DFT results

Q: What does r2SCAN give for LaO₆Sn₂Ta (R3̄)?
A: The hole mass (harmonic mean over directions) is 0.702 m_e and the median energy of the optical transitions is 6.359 eV.

Task: estimate the r2SCAN result for O₆ScTiY₂ (R3̄) (remark: doubtful).
Answer: hole mass (harmonic mean over directions) 4.281 m_e

Task: estimate the r2SCAN+D4 result for C₁₀H₈N₆ (P2₁/c) (shear strain of +3.38% between the [100] and [010] directions) (remark: doubtful).
Answer: hole mass (harmonic mean over directions) 3.365 m_e

Q: What does r2SCAN give for GaNi₂O₆Sb (R3) (remark: doubtful)?
A: The hole mass (harmonic mean over directions) is 4.069 m_e.

Task: estimate the r2SCAN result for 15R-SZn (R3m) (+3% (0001) biaxial strain).
Answer: hole mass (harmonic mean over directions) 0.439 m_e, energy relative to the unstrained cell 16.71 meV/atom and mean in-plane stress, positive in tension 4.439 GPa
In the lab, unstrained SZn (phase not stated) shows a hole mass of 0.58 m_e.

Task: estimate the LDA result for CsAlAsH (P3m1) (+2.4% biaxial strain in the (0001) plane).
Answer: hole mass (harmonic mean over directions) 1.427 m_e, energy relative to the unstrained cell 7.116 meV/atom and mean in-plane stress, positive in tension 2.098 GPa

Task: estimate the rVV10 result for C₂N₂Se₃ (Pnma).
Answer: hole mass (harmonic mean over directions) 1.143 m_e

Task: estimate the PBEsol result for MgSe₆Zn₅ (P3m1) (using the MgZn₅S₆ cell parameters).
Answer: hole mass (harmonic mean over directions) 0.340 m_e

Q: What does SCAN+rVV10 give for wakefieldite (O₄VY) (biaxially strained by +2% in the (100) plane, cell otherwise fixed)?
A: The hole mass (harmonic mean over directions) is 4.358 m_e.

Q: What does r2SCAN give for AlGaNb₂O₈ (Cm) (+1% strain along [001], no Poisson relaxation) (remark: doubtful)?
A: The hole mass (harmonic mean over directions) is 2.606 m_e.

Task: estimate the rVV10 result for C₂H₆Cl₅TaSe (Cmc2₁).
Answer: hole mass (harmonic mean over directions) 3.559 m_e

Q: What does rVV10 give for C₁₀H₈I₂F₂N₂Pt (P1̄) (pressure: 0.5 GPa) (remark: doubtful)?
A: The hole mass (harmonic mean over directions) is 2.213 m_e.